First-principles data

formula & symmetry & system & method & remark & result & observed \\
\hline
tetragonal In$_2$FeF$_4$ & I4/mmm, No. 139 & - & PBEsol & - & mean atomic volume 16.3 Å^3/atom & - \\
AlF3 & Pm-3m & started as R32 & PBE & - & density 2.892 g cm⁻³; avg. NN distance r$_{NN}$ 1.820 Å; a-axis lattice constant 3.640 Å; d$_{min}$(Al–any atom) 1.820 Å & AlF3 (R-3c): density 3.197 g/cm³ (293 K) \\
monoclinic Ag$_2$Cu$_3$InSn$_2$ & Pm, No. 6 & -1% uniaxial strain along [010] & PBE & - & longest Sn–neighbour distance in the first coordination sphere 3.109 Å; ⟨ε$_⊥$⟩ 0.366 % & - \\
SnZnS2 & R3m & - & rev-vdW-DF2 & doubtful & c 23.31 Å & - \\